Computed values

PdIrNb2(110) surface in P4/mmm, tetragonal, thickness t = 7.9 Å by rev-vdW-DF2 → work function Φ 4.42 eV
NiAs-type AlP, Sb_P center, 1 out of 18 by r2SCAN meta-GGA → a-axis lattice constant 3.623 Å, cell length c 5.749 Å, average bond length at the dopant site (6 nearest neighbors) 2.720 Å, relative change in volume per atom 2.548 %